Simulation summary

* CoNiW2P4 (P-3m1), (11-20) surface, 8.2 Å thin film: PET-OMat-S (machine-learned potential) surface energy 1.85 J m⁻²
* CdHg2SeTe2 (Cm), neutral Cd interstitial, 36-atom cell, from the pure elements: HSE06 (remark: doubtful: it includes the strain energy of another functional's geometry) defect formation energy 1.85 eV
* Zr4SnSe10, Sc substituting for Zr (site 1 of 2) in a sheet, 12.5% Sc: GGA-PBEsol WF 5.83 eV
* Hf3Si3N8 (C2), neutral N monovacancy (site 3 of 4), 28-atom host supercell: r²SCAN displacement d_max of the most displaced host atom 0.223 Å
* CoPdPt2Cu10 (Pm): MACE-MPA-0 (machine-learned potential) V/N 12.9 A^3/atom
* TiV2, (110)-cut slab, thickness of about 9 Å, with substitution of the outermost Ti by Sc: r²SCAN WF 3.95 eV
* Cs4SrSn3Se9 (R3), neutral Cs monovacancy (8-fold site), 34-atom host supercell: HSE06 calculated largest gap near EF 2.240 eV, calculated energy gap between occupied and unoccupied states 0.194 eV, net spin magnetization integrated over the cell 1 μB, maximum site-projected spin moment 0.252 μB
* ordered PdIn0.5Ga0.5 (P4/mmm), Sn dopant on an In site, on 1 of 8 sublattice sites: r²SCAN lattice constant a 3.096 Å, lattice parameter c 6.718 Å, mean distance between the dopant and its 14 nearest neighbours 3.025 Å, ΔV_atom/V_atom 0.626 %
* Fe4Co3 (I4/mmm), (001) surface, 9.8 Å thin film: r²SCAN surface energy 2.81 J m⁻²
* Y2Se3 (Fddd), (001) surface, 6.0 Å thin film: HISS calculated Eg^dir 3.108 eV
* Ti6Ir7Al16 (Fm-3m): SOGGA (remark: doubtful) density of states within about 0.4 eV of the Fermi energy 0.540 states/eV per atom
* Pt4Ni3Al2 (C2/m), neutral Ni vacancy (next to 4 Al and 8 Pt), 36-atom cell, from the pure elements: GGA-PBEsol defect formation energy 0.61 eV
* Cs3RbCd2Pb2 (Pm), Tl dopant on a Pb site (site 2 of 2), on 1 of 8 sublattice sites: SOGGA net spin magnetization integrated over the cell 0.999 μB, maximum site-projected spin moment 0.092 μB
* MgNd2TiO6 (P21/c): r²SCAN (remark: doubtful: it includes the strain energy of another functional's geometry) enthalpy of formation -3.58 eV/atom
* TiCo2Sn (P4/mmm), (110) surface, 8.7 Å film: v2-sregTM calculated bandgap 0.00 eV
* Cd5STeSe3 (Cm): PET-MAD-S 1.6 (machine-learned potential) Debye temperature from elastic wave velocities 237.3 K
* MgLaAg (P-62m): HSE06 density of states within about 0.4 eV of the Fermi energy 0.767 states/eV per atom
* BiVO4 (C2), (100) surface, 6.3 Å thin film: AM05 conduction band minimum below the vacuum level 4.47 eV
* BaIrIn2 (R3m), Sn dopant on an In site (site 2 of 2), on 1 of 16 sublattice sites: HSE06 density of states within about 0.4 eV of the Fermi energy 0.424 states/eV per atom
* Zn3BN3 (P4/mmm): GGA-PBEsol V/N 10.3 A^3/atom
* LaBi2AlO6 (R3), Sr dopant on a La site, on 1 of 4 sublattice sites: HSE06 net spin magnetization integrated over the cell 1 μB, maximum site-projected spin moment 0.150 μB
* stannite-type Cu2HgGeS4, B dopant on a Cu site, on 1 of 8 sublattice sites: SOGGA calculated largest gap near EF 0.288 eV, calculated energy gap between occupied and unoccupied states 0.288 eV; vs measured: undoped Cu2HgGeS4 (high-temperature orthorhombic, Pmn21): band gap 1.6 eV
* Mg3Zn5S5Te3 (P3m1), Sb dopant on a Zn site (site 5 of 5), on 1 of 15 sublattice sites: r2SCAN+D4 net spin magnetization integrated over the cell 1 μB, maximum site-projected spin moment 0.396 μB
* AgPdZnSi2 (C2): r²SCAN calculated bandgap 0.00 eV
* SrGeN2 (P21/c), (001) surface, 5.2 Å thin film: SCAN+rVV10 VBM depth below vacuum 3.44 eV
* ScPt2Si2 (P4/nmm), (100) surface, 9.7 Å thin film: PET-OMat-S (machine-learned potential) surface energy 1.35 J m⁻²
* FePd6In (P4/mmm), Ni dopant on a Fe site, on 1 of 4 sublattice sites: PET-OMat-S (machine-learned potential) energy of substitution 0.61 eV
* GdRhSi (Pnma), (110) surface, 3.7 Å thin film: GGA-PBEsol density of states within about 0.2 eV of the Fermi energy 0.777 states/eV per atom, spin polarization near EF -21.40 %, maximum site-projected spin moment 6.991 μB
* ScTe (P63/mmc), B substituting for Te (site 2 of 2), 1 in 16: r2SCAN+SOC density of states within about 0.4 eV of the Fermi energy 0.613 states/eV per atom
* ordered Ba0.5Sr0.5Ge (Pmc21), (010) surface, 18.8 Å thin film: r2SCAN+D3(BJ)-ATM WF 2.54 eV
* B2 NiAl (Pm-3m), Sn dopant on a Ni site, on 1 of 16 sublattice sites: r²SCAN energy of substitution 3.77 eV
* Hg3ZnSe2Te2 (R3m), (11-20) surface, 11.0 Å thin film: HISS calculated Eg^dir 1.438 eV